Formula & System & Method & Remark & E$_B$(Zr 3d5/2) (adsorbate-free surface E$_{vac}$ = 0, calibrated to one experimental line) [eV] \\
\hline
hydroxylated monoclinic ZrO2(-111), with 4.5 bridging OH per nm² & surface Zr atom (bonded to 7 O, and to O of the adsorbate; 1.2 Å below the adsorbate-free surface's top heavy atom) beside intact adsorbed tricarbonyl(1,3-cyclohexadiene)ruthenium, coverage 0.75 per nm² & r²SCAN ΔSCF on r²SCAN+rVV10 geometries & its lab check passed, but had no case like this; its calibration, in a metal, may not carry over; less sure for a transition metal in a compound & 186.61 \\